Ta$_4$V$_5$WC$_5$ (space group P3m1), B dopant on a C site (site 1 of 5), 20% B doping / LDA / density of states within about 0.4 eV of the Fermi level: 0.522 states/eV per atom
Ta$_3$TiVC$_5$ (110) (space group I4mm), thickness t = 4.4 Å / PBEsol / surface energy: 1.96 J/m2